Computed values

Crystal; Symmetry; Theory; Mean Bader basin volume (V) [Å³]; Mean Bader basin volume (W) [Å³]; Mean Bader basin volume (Mo) [Å³]
V2W4Mo3; P-3m1, No. 164; DFT (r2SCAN); 10.2; 17.5; 15.4